Calculated properties

Formula & Space group & Case & Method & Remark & Electron band mass [m₀] \\
\hline
HfSnMo$_{2}$O$_{10}$ & P$\bar{1}$ & - & r²SCAN+D3(BJ) & - & 1.74 \\
HfPtS$_{4}$ & P1 & under 1.5 GPa & DFT-LDA & - & 0.68 \\
rhombohedral S & R-3 & +0.75% biaxial strain in the (0001) plane & r2SCAN meta-GGA & doubtful & 1.31 \\
CTe$_{2}$ & Pnma & - & MVS & - & 0.83 \\
Xe & Fm$\bar{3}$m & under 2 GPa & GAM & - & 0.34 \\
LaInS2 & R-3m & +3% biaxial strain in the (0001) plane, other dimensions held & r2SCAN meta-GGA & doubtful & 0.92 \\
BaSr$_{3}$O$_{4}$ & Pm$\bar{3}$m & - & DFT (PBEsol) & - & 0.50 \\
C$_{8}$H$_{5}$ClN$_{4}$ & P$\bar{1}$ & under 1.5 GPa & DFT-LDA & - & 1.80 \\
C$_{10}$H$_{12}$O$_{8}$ & P$\bar{1}$ & - & rVV10 & doubtful: the cell isn't fully relaxed & 5.13 \\
K$_{2}$ZrPoO$_{6}$ & Fm$\bar{3}$m & - & SCAN+rVV10 & - & 0.33 \\
K$_{4}$Pt$_{2}$Te$_{3}$Se & Cm & +1.6% (100) biaxial strain & r2SCAN meta-GGA & doubtful & 0.42 \\
Pb$_{2}$H$_{3}$Cl & P$\bar{3}$m1 & - & r2SCAN meta-GGA & doubtful: the gap is so narrow that the bands may be inverted & 0.20 \\